First-principles data

According to PBEsol, GaInSTe (Pm, No. 6) has a computed band gap of 0.93 eV. At the LDA level, MgSnGe2O7 (C2) shows a mean electron effective mass of 0.30 m_e. Experimentally, Ge3N4 (P63/m) has a = 8.028, c = 3.077 Å (β). Experimentally, Ge3N4 (phase not stated) has a density of 5.24 g/cm³ (298 K). According to PBE, phenacite-type Ge<sub>3</sub>N<sub>4</sub> has a lattice constant a of 8.122 Å, a lattice constant c of 3.111 Å, a density of 5.118 g/cm³, a mean distance to the nearest neighbour of 1.852 Å, a shortest distance from N to its first shell of neighbours of 1.850 Å and a longest distance from N to its first shell of neighbours of 1.863 Å. According to GFN1-xTB (tight binding), Mo<sub>3</sub>S<sub>8</sub>W (Cm, No. 8) (uniaxial strain ∥ [010]: +2%) (remark: doubtful: it relaxed to a cell whose proportions differ from the given one's by over 8%) has a volume of 17.6 Å³/atom. At the PBE level, As<sub>3</sub>BiGa<sub>4</sub> (P-4m2, No. 115) shows a volume of 26.0 Å³/atom. According to PBE, Co<sub>6</sub>MoW (P-6m2, No. 187) has a formation energy of -0.08 eV/atom. According to PBEsol, O<sub>6</sub>Pb<sub>2</sub>SnZr (P4mm, No. 99) (uniaxial strain ∥ [001]: -2.4%) has a mean transverse strain of 0.635 %. At the r²SCAN+D3(BJ)-ATM level, NbO<sub>4</sub>Si (Cmmm, No. 65) shows a volume of 9.6 Å³/atom. At the PBEsol level, Cu<sub>2</sub>SSe (P3m1, No. 156) (+2% (0001) biaxial strain) shows a lattice constant a of 3.911 Å, a lattice constant c of 16.66 Å, a density of 5.375 g/cm³, a mean distance to the nearest neighbour of 2.290 Å, a shortest distance from Se to its first shell of neighbours of 2.262 Å and a longest distance from Se to its first shell of neighbours of 2.395 Å. At the PBEsol level, Au3Ag2In2Sn3 (Pm) (at 3 GPa) shows a volume of 21.0 Å³/atom. According to r2SCAN, GeSi (Pmm2, No. 25) has a computed smallest direct gap of 0.821 eV. According to PBE, Al<sub>2</sub>GaInN<sub>12</sub>Sc<sub>8</sub> (P-1, No. 2) (-3% (001) biaxial strain) has an energy relative to the unstrained cell of 31.74 meV/atom and a mean in-plane stress, positive in tension of -16.22 GPa.